Computed values

crystal	symmetry	system	theory	result
Ra₂LaTaO₆	I4/m	-	r²SCANh	computed band-gap energy 4.8 eV
sodium hexafluorostannate	C2/m	no spin	r²SCAN+U	computed band-gap energy 6.5 eV
lithium aluminum telluride	P3m1	-	DFT-HSE06	computed smallest direct gap 1.01 eV
MgFeNi₆H₂	Fm-3m	-	DFT-r2SCAN	maximum atomic magnetic moment μ_max 3.41 μ_B; magnetization 0.69 T; absolute DOS spin polarization at EF 76 %; E(lowest non-FM order) − E(FM) 107.2 meV per magnetic atom
LuHfN₂Br	R-3m	-	DFT-HSE06	computed band-gap energy 2.2 eV
TlYF₆	Amm2	-	DFT-HSE06	V/N 12 A^3/atom
CsRb₂As	Fm-3m	-	AFQMC on cohesion (against r²SCAN)	ΔE_coh (AFQMC − DFT) 0.04 eV atom⁻¹
Cs₂CuO₃	Cmcm	-	r²SCAN+rVV10	net magnetic moment μ 0.0 μ_B/atom
As4O4Cl12	P-1	-	DFT-r2SCAN	volumetric mass density 2.61 g/cm^3; energy relative to the most stable decomposition products 11 meV/atom; cohesive energy Ec 2.69 eV atom⁻¹
Zr2Co	I4/mcm	-	DFT-r2SCAN	volumetric mass density 7.18 g/cm^3; energy relative to the most stable decomposition products 46 meV/atom; cohesive energy Ec 5.54 eV atom⁻¹; density of states at the Fermi level 0.85 per eV per atom
BaBeSiO₄	P6₃	-	DFT-r2SCAN	E_f -3.2 eV atom⁻¹
MnCo₂Ga₂	P-3m1	-	DFT-r2SCAN	computed band-gap energy 0.0 eV
Y2Fe3Pt	R-3m	-	DFT-PBE	E_f -0.4 eV atom⁻¹
NaSnC₆	P-1	element: Sn	r²SCAN+rVV10	¹¹⁹Sn ΔδIS (max − min over sites) 0.00 mm/s; ¹¹⁹Sn Mössbauer quadrupole splitting ΔEQ 1.26 mm/s
Na₃ScO₂(N₃)₂	R-3m	-	DFT-r2SCAN	V/N 12 A^3/atom
cesium zinc borate fluoride	R32	-	DFT-r2SCAN	net magnetic moment μ 0.0 μ_B/atom
TiMnAs	P4/nmm	-	DFT-r2SCAN	maximum atomic magnetic moment μ_max 2.49 μ_B; magnetization 0.51 T; absolute DOS spin polarization at EF 34 %; E(lowest non-FM order) − E(FM) 43 meV per magnetic atom
BaSrTaMoO₆	F-43m	-	r²SCAN+rVV10	maximum atomic magnetic moment μ_max 1.45 μ_B; magnetization 0.00 T; E(lowest non-FM order) − E(FM) -151.8 meV per magnetic atom
Bi4SnTe4	P-3m1	-	DFT-HSE06	computed band-gap energy 0.0 eV
Sr₂CuGa₂O₇	P-42₁m	-	DFT-r2SCAN	maximum atomic magnetic moment μ_max 1.06 μ_B; magnetization 0.00 T; E(lowest non-FM order) − E(FM) -25 meV per magnetic atom
Sr₂TmNbO₆	Imm2	-	DFT-HSE06	volumetric mass density 6.25 g/cm^3; energy relative to the most stable decomposition products 50 meV/atom
Sr₃Ta₅O₁₅	P4/mmm	compare: mixture	RPBE	GGA-RPBE atomic volume 14.21 A^3/atom; RPBE formation energy -2.812 eV atom⁻¹
LiAl2Br6Cl	P21	-	r²SCAN+rVV10	volumetric mass density 2.87 g/cm^3; energy relative to the most stable decomposition products 50 meV/atom; cohesive energy Ec 3.32 eV atom⁻¹
NaAg₂SeI	Fmm2	-	r²SCAN+rVV10	V/N 25 A^3/atom